C12H4Br4O2 in P2_1/c by r²SCAN+D3(BJ) => lattice parameter a 4.882 Å, b lattice parameter 10.59 Å, c-axis lattice parameter 12.62 Å, crystal density 2.617 g/cm3, average nearest-neighbor distance 1.331 Å, ∠(a, c) of the conventional cell 103.6 °
Pd2AuSn4 in R-3m, under 2.5 GPa by r²SCAN => lattice parameter a 4.333 Å, c-axis lattice parameter 27.72 Å, crystal density 9.777 g/cm3, average nearest-neighbor distance 2.734 Å, average distance from the Pd site to its 8 nearest neighbors 2.758 Å
Cr4ZrSe8 in P-3m1, no spin by GGA-PBEsol => lattice parameter a 6.779 Å, c-axis lattice parameter 5.753 Å, crystal density 6.752 g/cm3, average nearest-neighbor distance 2.452 Å
Pd4Cd3Ag2 in Immm by r²SCAN => lattice parameter a 3.952 Å, b lattice parameter 8.669 Å, c-axis lattice parameter 8.887 Å, crystal density 10.67 g/cm3, average nearest-neighbor distance 2.838 Å
Pt4NiGa in Cmmm, spins ferromagnetic by GGA-PBEsol => lattice parameter a 3.902 Å, b lattice parameter 11.12 Å, c-axis lattice parameter 3.874 Å, crystal density 17.96 g/cm3, average nearest-neighbor distance 2.612 Å
elpasolite Cs2AgBiBr6 by GGA-PBEsol => lattice parameter a 11.19 Å, crystal density 5.038 g/cm3, average nearest-neighbor distance 3.002 Å, shortest Br–neighbor distance in the first coordination shell 2.753 Å, first-shell Br bond distance (max.) 2.841 Å [measured: a = 11.271 Å (double perovskite)]
V7Sn in I4/mmm by GGA-PBEsol => lattice parameter a 4.260 Å, c-axis lattice parameter 12.25 Å, crystal density 7.100 g/cm3, average nearest-neighbor distance 2.568 Å
ordered Ta0.5Nb0.5CoAl2 in P-4m2 by r²SCAN => lattice parameter a 3.837 Å, c-axis lattice parameter 7.883 Å, crystal density 7.148 g/cm3, average nearest-neighbor distance 2.623 Å
Pb2SiO4 in Pnma by r²SCAN => lattice parameter a 7.454 Å, b lattice parameter 5.522 Å, c-axis lattice parameter 10.47 Å, crystal density 7.805 g/cm3, average nearest-neighbor distance 1.823 Å, shortest O–neighbor distance in the first coordination shell 1.627 Å [measured: Pb2SiO4 (P2/m): density = 7600 kg/m³, or 7.6 g/cm³]
Cd6SSe2Te3 in Pmm2 by GGA-PBEsol => lattice parameter a 4.426 Å, b lattice parameter 13.28 Å, c-axis lattice parameter 6.209 Å, crystal density 5.676 g/cm3, average nearest-neighbor distance 2.655 Å
PtCuGaAl in F-43m by r²SCAN => lattice parameter a 6.050 Å, crystal density 10.66 g/cm3, average nearest-neighbor distance 2.620 Å
NbPt2SSe5 in P3m1, at 3 GPa by r²SCAN+D3(BJ) => lattice parameter a 3.601 Å, c-axis lattice parameter 15.99 Å, crystal density 8.417 g/cm3, average nearest-neighbor distance 2.506 Å, shortest S–neighbor distance in the first coordination shell 2.405 Å, first-shell S bond distance (max.) 2.405 Å